Computed values

hybrid DFT (HSE06) gives a Si_Hf center in ferroelectric orthorhombic hafnia (most stable configuration of each charge state) (remark: not checked against measurements) a relaxation volume for q = -1, EF at the VBM of 3.2 Å^3 and a ΔV_rel (q = -1, EF = EC) of 1.8 Å^3.
hybrid DFT (HSE06) gives a Se_C center in 3C-silicon carbide (most stable configuration of each charge state) (remark: not checked against measurements) a relaxation volume for q = +2, EF at the VBM of 13.2 Å^3, a ΔV_rel (q = +2, EF = EC) of 12.4 Å^3, a strain derivative of the defect formation energy, dE_f/dε, for biaxial tension in the (001) plane, q = +2, EF at the VBM of -254 meV/% and a strain coefficient of the formation energy for uniaxial stress along [110], tension positive, charge state q = +2, EF = VBM of -134 meV/%.
RPBE gives a substitutional vanadium impurity in gold (Fm-3m) (remark: the same calculation in PBEsol missed its lab check) an Ω_rel of -2.3 Å^3, a rate of change of formation energy with (111) in-plane biaxial tensile strain of 10 meV/% and a formation energy change per unit tensile strain under [100] uniaxial stress of 1 meV/%.
RPBE predicts that a P_Ni center in MnP-type nickel monosilicide (Pnma) (remark: not checked against measurements) has an Ω_rel of 8.7 Å^3, a rate of change of formation energy with (001) in-plane biaxial tensile strain of -3 meV/% and a formation energy change per unit tensile strain under [100] uniaxial stress of 68 meV/%.
DFT (r2SCAN) predicts that interstitial Fe in C (Fd-3m) (in the lowest form on its migration path) (remark: this method missed its lab check) has a relaxation volume for q = +1, EF at the VBM of 15.3 Å^3 and a ΔV_rel (q = +1, EF = EC) of 16.1 Å^3.
hybrid DFT (HSE06) gives a Ga_i center in sapphire (aluminum oxide) (most stable configuration on the diffusion path) (remark: a rival form or path lies close; not checked against measurements) a relaxation volume for q = +3, EF at the VBM of 15.8 Å^3 and a ΔV_rel (q = +3, EF = EC) of 40.4 Å^3.
DFT (r2SCAN) gives a Va_P center in zincblende indium phosphide (most stable configuration of each charge state) a relaxation volume for q = +3, EF at the VBM of 28.7 Å^3, a ΔV_rel (q = +3, EF = EC) of 69.7 Å^3, a strain derivative of the defect formation energy, dE_f/dε, for biaxial tension in the (001) plane, q = +3, EF at the VBM of -111 meV/% and a strain coefficient of the formation energy for uniaxial stress along [110], tension positive, charge state q = +3, EF = VBM of -55 meV/%.
DFT (PBEsol) predicts that a S_N center in cubic zirconium nitride (remark: not checked against measurements) has an Ω_rel of 10.6 Å^3, a rate of change of formation energy with (001) in-plane biaxial tensile strain of -288 meV/% and a formation energy change per unit tensile strain under [100] uniaxial stress of -121 meV/%.